Computed values

Formula, Case, Functional, Remark, Result
amorphous 10:1:1 indium-gallium-zinc oxide, "O atom (neighbours In at 2.11 Å (which has 5 O), In at 2.18 Å (5 O), In at 2.19 Å (5 O), In at 2.25 Å (6 O)), defect-free quenched configuration #7, spectral broadening 1 eV, measured ZnO peak used as the energy calibration standard", LAK with a full core hole on r2SCAN geometries, not checked against measurements; a learned potential made the glass, O K-edge XAS peak cross-section (1st of 2 peaks) 0.83 Mb; X-ray absorption cross-section σ at the 2nd of 2 O K-edge peaks 0.81 Mb
amorphous gallium-zinc oxide (1:2 Ga:Zn), "Zn atom (bonded to 4 O; 3.67 Å from the defect) at an O vacancy holding one H (charge +1; as H on metal; the missing O was bonded to 1 Ga and 3 Zn; nearest metals Ga at 1.7 Å, Zn at 2.2 Å, Zn at 2.3 Å, Zn at 2.6 Å and Zn at 3.4 Å)", LAK on r2SCAN geometries, such values missed their lab check; a learned potential made the glass, zinc-67 quadrupolar coupling C_Q -11.4 MHz
GaAs, "vacancy-Te pair (V_{Ga}–Te_{As}), charge 0, spin 1, about C3v symmetry, nucleus: Ga with 4 As at 2.44 to 2.47 Å, 2.44 Å from the atom with the most spin, mean of 3 alike", HSE06, the ground state is unsure; probably depends on the cell's size; the isotropic part lacks core polarization, gallium-69 contact hyperfine constant -23.6 MHz; dipolar hyperfine coupling T(⁶⁹Ga) (A∥ = A_iso + 2T) 1.17 MHz
amorphous Si3N4 with surface concentrations [F] = 4.3 nm⁻² and [NH] = 4.3 nm⁻², "etch step (*N)3SiF + Cl(g) → (*N)2SiClF + *N• (Cl• breaking the Si-N back bond, from the Si side), initial-state d(Si–F) = 1.58 Å, d(Si–N) = 1.73, 1.77, 1.80 Å, broken bond 1.80 Å, 1.16 nm² surface cell", rev-vdW-DF2//r2SCAN+rVV10, "r2SCAN+rVV10 missed its lab check on barriers; a barrierless path may exist; a lower path may exist; for an etchant aimed at that atom, though a free one may go elsewhere; its edge-sharing tetrahedra may be unusually reactive; one patch of a glass that a learned potential made; one site of one small amorphous model; semilocal DFT tends to lower or remove radicals' barriers; the surface is metastable, as it has a lower form", activation energy E_a with respect to the adsorbed reactant state 0.35 eV; reverse activation barrier 1.04 eV